Calculated properties

At the HSE06 on r2SCAN geometries level, an O atom (bonded to 1 In and 3 Zn; to 1 In and 2 Zn without the defect; 3.15 Å from the defect) at an O vacancy holding one H (charge -1; as H on metal; the missing O was bonded to 2 In and 2 Zn; nearest metals Zn at 1.8 Å, In at 1.9 Å, In at 1.9 Å, Zn at 2.5 Å and Zn at 3.1 Å) in amorphous In-Ga-Zn-O (In:Ga:Zn = 5:1:6) (remark: such values missed their lab check; a learned potential made the glass; the structure isn't a minimum in HSE06; metals trap two of the electrons, and in HSE06 such forms are almost never as stable as charge +1) shows a C_Q(¹⁷O) of 4.55 MHz.
At the G0W0@ωB97X-D3(BJ)//ωB97X-D3(BJ) level, gaseous Cu(acac)(C2Me2) (name: (acetylacetonato)(2-butyne)copper) (remark: not checked against measurements) shows a vertical ionization energy from occupied level 1 (counted from the HOMO, degenerate levels as one) of 8.0 eV, a vertical ionization energy from occupied level 2 (counted from the HOMO, degenerate levels as one) of 8.1 eV, a vertical ionization energy from occupied level 3 (counted from the HOMO, degenerate levels as one) of 8.8 eV, a vertical ionization energy from occupied level 4 (counted from the HOMO, degenerate levels as one) of 9.0 eV, a vertical ionization energy from occupied level 5 (counted from the HOMO, degenerate levels as one) of 9.3 eV and a vertical ionization energy from occupied level 6 (counted from the HOMO, degenerate levels as one) of 10.2 eV.
According to RPBE+D4, Mn replacing Al at the coincidence-site interface joining the (111) face of Al3Sc to a graphene bilayer (one solute atom in 0.87 nm², cells matched 3:16 at the surfaces, in-plane twist 30°, graphene strains 1.8% and 1.8%) (remark: the same calculation in r2SCAN missed its lab check; an idealized interface, with no sites tried inside the graphene) has a change in ideal work of separation per segregant atom, Rice-Wang thermodynamic model, segregant on the Al3Sc fracture surface (negative if embrittling) of 0.03 eV.
At the DFT (r2SCAN) level, an unsupported nanowire of diameter 0.63 nm with its axis along [110], made of intermetallic Os2Al3 (space group I4/mmm, #139) (10 atoms/cell, cell formula Al6Os4) (remark: this method missed its lab check on elements' work functions; magnetic here, unlike the bulk, perhaps spuriously) shows a workfunction ϕ of 4.15 eV.
At the harmonic transition-state theory on r2SCAN+rVV10//rev-vdW-DF2 level, the reaction AlI3* → AlI2* + I* on Al-terminated γ-TiAl(110) precovered with 17.5 F per nm² (surface cell area 1.37 nm²) (remark: the same calculation in rev-vdW-DF2 missed its lab check on clean surfaces' barriers; the surface itself rearranges; the layer rearranges into a higher form than its reference, and a lower one may exist; it may split as it lands; the layer has a lower arrangement that the search missed; the layer rearranges into a lower form than its reference; the search may have missed a lower arrangement of the layer; may include a further rebuilding of the surface; the path may rise further; only an estimate, as no saddle converged; the slab's lower magnetic state isn't used; may be too fast, as any rise to the separated fragments isn't counted) shows a log10 k_fwd (s⁻¹) at 200 °C of 9.2, a log10 k_fwd (s⁻¹) at 300 °C of 9.7 and a log10 k_fwd (s⁻¹) at 400 °C of 10.0.
According to LAK on r2SCAN geometries, an O atom (bonded to 1 In and 3 Zn at 1.92 to 2.27 Å) in amorphous ternary oxide containing indium and zinc in a mole ratio of 1 to 1 (quenched structure 6, no defects) (remark: such values missed their lab check; a learned potential made the glass) has a C_Q(¹⁷O) of -2.88 MHz.
At the r2SCAN ΔSCF on r2SCAN+rVV10 geometries level, a C atom (in C9H15Pt; bonded to H, 2 C and Pt, and to Pt of the surface) of the adsorbed product of the step Pt(MeCp)Me3 → C9H15Pt* + H* (Pt(MeCp)Me3 dissociates at a C-H bond of the ring's methyl) on Pt(111), with a quarter layer of O in fcc hollows (2×2) (coverage 0.94 per nm²) (remark: its lab check passed, but had no case like this; the program warned about the relaxation's electronic state; the product may have lower forms) shows a C 1s core-level binding energy (CLBE, Fermi-level reference, aligned to one measured peak) of 284.12 eV.
At the RPBE on r2SCAN geometries level, V on Al's site in NiAl (space group Pm-3m) (remark: not checked against measurements) shows a V impurity formation energy, referenced to bulk V and bulk Al of 1.21 eV.